Simulation summary

| formula | space group | method | remark | energy of mixing from SnGe2Si9 and SnC2Si9 in the Cm structure [meV/atom] |
|---|---|---|---|---|
| SnGeCSi9 | Cm | rev-vdW-DF2 | doubtful: it includes the strain energy of another functional's geometry | 3.874 |